DFT results

formula	space group	system	method	remark	result	observed
trigonal Co₇Ni₂Cu	P3m1, trigonal	at 8 GPa	DFT (PBEsol)	-	volume 10.1 Å³/atom	-
monoclinic In₂GaSb₃	C2/m, monoclinic	C2/m order	PET-MAD-S 1.6 (machine-learned potential)	-	K0 52 GPa	-
tetragonal CoNi₂Al₃	P4/mmm, tetragonal	-	SevenNet-0 (machine-learned potential)	-	second-order elastic constant C44 80.40 GPa; Poisson's ratio (Hill) 0.364; aggregate compressional wave velocity VP 6.342 km/s; transverse sound velocity vt of the polycrystalline aggregate 2.929 km/s; Debye temperature from elastic constants 430.2 K	-
orthorhombic ZnFeO₂	Pmmm, orthorhombic	-	hybrid DFT (HSE06)	-	magnetic moment per atom 0.00 μ_B/atom	-
tetragonal GdSc₂ZnN	P4/mmm, tetragonal	at 10 GPa	hybrid DFT (HSE06)	-	calculated electronic band gap 0.00 eV	-
cubic nickel	Pm3̄n, cubic	-	DFT (r2SCAN)	-	magnetic moment per atom 0.69 μ_B/atom	Ni (fcc, Fm-3m): saturation moment per atom 0.6 μB
tetragonal cadmium diarsenide	I4₁22, tetragonal	-	DFT (LDA)	-	median optical transition energy E_med 2.652 eV	-
monoclinic Nb₂CoNiSi₄	Pm, monoclinic	-	optPBE-vdW	doubtful: it includes the strain energy of another functional's geometry	E_form -0.37 eV/atom	-